Calculated properties

Si-site P complexed with H in the vicinity of the Si(001)–HfSiO<sub>4</sub> interface, 3.2 Å into the silicon from its upper (001) interface with HfSiO<sub>4</sub> (interface 1) by r2SCAN meta-GGA (remark: one site in one model; not checked against measurements) -> E<sub>bind</sub> w.r.t. interstitial H lying 7.9 Å into the Si (mid-gap Fermi energy in Si, positive for exothermic binding) 0.98 eV, binding energy E<sub>B</sub> in the n-type limit (E<sub>F</sub> at the Si CBM, reference: H interstitial 7.9 Å into the Si, positive means bound) 1.33 eV